[DFT-PBEsol] Zn3Ag [Cmmm]: resistivity ρ at 300 K = 6.0 μΩ-cm
[DFT-r2SCAN] VPt2 [Cmcm]: resistivity ρ at 300 K = 43.9 μΩ-cm